DFT results

[PBEsol ΔSCF on r2SCAN+rVV10 geometries] pristine (-111) facet of m-ZrO2, P atom (in Cl2P; bonded to 2 Cl, and to O of the surface) of reacted PCl3 (split into Cl2P (on O and Zr) and Cl (on Zr)), coverage = 0.75/nm2 (remark: its lab check passed, but had no case like this; other products may be lower): P 2p3/2 BE (vs. E_vac of the adsorbate-free surface, one-point calibration to experiment) = 138.17 eV
[PBEsol ΔSCF on r2SCAN+rVV10 geometries] pristine (-111) facet of m-HfO2, P atom (in Cl2P; bonded to 2 Cl, and to O of the surface) of reacted PCl3 (split into Cl2P (on Hf and O) and Cl (on Hf)), coverage = 0.76/nm2 (remark: its lab check passed, but had no case like this; other products may be lower): P 2p3/2 BE (vs. E_vac of the adsorbate-free surface, one-point calibration to experiment) = 138.37 eV